First-principles data

At the PBEsol level, Sr2InBiO6 in C2/m (remark: doubtful) shows an average electronic part of the relative permittivity of 5.520 and a n∞ (orientational average) of 2.350.

At the r2SCAN+D3(BJ) level, InKSi2O6 in No. 15 shows an average electronic part of the relative permittivity of 2.927 and a n∞ (orientational average) of 1.711.